DD-r²SCAN gives a missing oxygen atom next to a carbon dopant on an oxygen site in alpha-Al2O3 (net spin 0 μB at charge +2 and 1 μB at charge +1, in a metastable form at charge +2) (remark: a lower electronic state was found; such values missed their lab check) a vertical emission energy if radiative (electron capture at charge +2) of 3.01 eV, a vertical photoionization energy (electron release from charge +1) of 8.09 eV, a vertical emission energy if radiative (hole capture at charge +1) of 2.06 eV and a vertical photoionization energy (hole release from charge +2) of 7.14 eV.

harmonic transition-state theory on optB88-vdW//rev-vdW-DF2 predicts that the reaction Ir(CH2CHCHCH2)(Cp)* → Ir(CH2CHCHCH2)* + (Cp)* on Ir(111) precovered with 5.6 NH per nm² (1.61 nm² cell) (remark: the same calculation in rev-vdW-DF2 missed its lab check on clean surfaces' barriers; the layer has a lower arrangement that the search missed; counts from the reactant's rearranged layer; the top may be too high, as its layer is in a higher form than the reactant's; the search may have missed a lower arrangement of the layer; DFT didn't follow the whole path; may be too fast, as any rise to the separated fragments isn't counted) has a log10 of the reaction probability per collision from the gas (300 °C, if the layer doesn't block it) of -16.1.

r²SCAN-D4//ωB97X-D3(BJ) predicts that an intermediate of the gas-phase ligand exchange ScCp2Cl + Al(CH3)3 → Sc(CH3)CpCl + Al(CH3)2Cp (singlet, with both the old and the new bonds) (remark: not checked against measurements) has an enthalpy at 298 K relative to the separated reactants of -38.0 kJ/mol.

LAK on r²SCAN geometries gives a Zn atom (bonded to 5 O at 1.95 to 2.22 Å) in a-InGaZnO (In:Ga:Zn = 1:4:1) (defect-free, quenched sample 4) (remark: such values missed their lab check; a learned potential made the glass) a quadrupole coupling C_Q of ⁶⁷Zn of 21.2 MHz.